1. InBi (R-3m): DFT-PBEsol N(EF) 0.563 states/eV per atom, average Fermi velocity 12.11 10⁵ m/s, ΔE relative to F-43m 0.58 meV per atom